DFT results

PBEsol predicts that a neutral B interstitial in La2Zn4Ga3Sn [P-4m2] (30-atom cell, from the pure elements) has an energy of formation of 2.7 eV. PET-OMat-S (machine-learned potential) predicts that v_S⁰ (site 2 of 5) in Ti₂Pt₃S₅Se₅ [P3m1] (45-atom cell, from the pure elements) (remark: doubtful: it includes the strain energy of another functional's geometry) has an energy of formation of 1.3 eV. AM05 predicts that v_In⁰ (site 2 of 4) in In₂GaP₂As [Pm] (24-atom cell, from the pure elements) (remark: doubtful: it includes the strain energy of another functional's geometry) has an energy of formation of 3.9 eV. r²SCAN predicts that v_Cd⁰ (site 3 of 3) in Cd₃ZnSe₂Te₂ [Pmm2] (32-atom cell, from the pure elements) has an energy of formation of 2.8 eV. r²SCAN+SOC gives v_Zn⁰ (site 6 of 7) in CaPdZn₁₁ [P-1] (26-atom cell, from the pure elements) (remark: doubtful: it includes the strain energy of another functional's geometry) an energy of formation of 0.8 eV. PBEsol gives Sc_Pd⁰ in Sc₂Pd₂Sn [R-3m] (35-atom cell, from the pure elements) an energy of formation of 1.7 eV. r²SCAN predicts that a neutral Ag vacancy (site 2 of 2) in PdAg2 [Pnma] (36-atom cell, Pd-rich) has an energy of formation of 0.9 eV. SevenNet-l3i5 (machine-learned potential) predicts that Ag_Cu⁰ in Pt₉AgCu₂ [P4/mmm] (48-atom cell, from the pure elements) has an energy of formation of 0.6 eV. PET-MAD-S 1.6 (machine-learned potential) predicts that v_Zr⁰ in zirconium nitride (ZrN) [I4/mmm] (under +1.6% of biaxial strain in the (001) plane, 32-atom cell, Zr-rich) has an energy of formation of 3.0 eV. optB88-vdW predicts that v_Au⁰ (8-fold site) in Sr₂Au₃Ga₄Bi [P-4m2] (30-atom cell, from the pure elements) (remark: doubtful: it includes the strain energy of another functional's geometry) has an energy of formation of 0.7 eV. PBEsol predicts that a neutral Cu-on-Mg antisite in MgLa2Cu2 [P4/mbm] (30-atom cell, from the pure elements) has an energy of formation of 0.6 eV. PBEsol predicts that v_W⁰ (site 2 of 2) in W₂Ir₅Pt [Amm2] (32-atom cell, from the pure elements) has an energy of formation of 2.2 eV.